DFT results

Crystal	Case	Method	Remark	Result
a-Si3N4 with 4.3 NH2/nm² and 4.3 NH/nm²	dicarbonyl(methylcyclopentadienyl)(nitrosyl)molybdenum adsorbed on a full inhibitor layer of acetic acid (bound by AcOH + NH2* → C2H3O2* + NH3; 4.3 per nm²), 1.16 nm² surface unit cell	transition-state theory on ωB97M-V//r2SCAN+rVV10	not checked against measurements; one patch of a glass that a learned potential made; the slab has a lower form; with estimated vibrations	E_a(molecular desorption, 250 °C) in the Arrhenius rate law 0.90 eV; log10 of the first-order rate constant for molecular desorption in s⁻¹ at 150 °C 7.1; log10 of the first-order rate constant for molecular desorption in s⁻¹ at 250 °C 9.2; log10 of the first-order rate constant for molecular desorption in s⁻¹ at 350 °C 10.6
amorphous oxide with a metal composition of In:Ga:Zn = 3:1:2	In atom (with a share of the trapped electrons; neighbours O at 2.24, 2.26, 2.29, 2.30 and 2.34 Å; nearest metal Ga at 2.61 Å; 2.34 Å from the defect) at interstitial H (charge -1; as a hydroxyl; nearest metals In at 2.3 Å, In at 2.4 Å, In at 2.4 Å, In at 2.8 Å and In at 2.9 Å)	r²SCAN	a learned potential made the glass; it may ionize in a larger cell; metals trap two of the electrons, and in HSE06 such forms are almost never as stable as charge +1	gain ΔN_s in sphere-integrated s-state occupation, referenced to the same atom in the defect-free system 0.12
Σ7 (0001) twist grain boundary in hcp Ru	-	RPBE	not checked against measurements	W_sep 3.76 J/m2
bare Cu(111) surface	reaction HfI4 → HfI3* + I* at a full inhibitor layer of ethanol (bound by EtOH → C2H5O* + ½ H2; 4.7 per nm²), 10 Pa gas pressure, 1.48 nm² cell	transition-state theory on rev-vdW-DF2//r2SCAN+rVV10	not checked against measurements; from a constrained structure, not a true saddle; includes a rearrangement of the surface; the inhibitors move aside, over an unknown barrier; with estimated vibrations	log10 of the reaction probability per impingement at T = 250 °C 0.0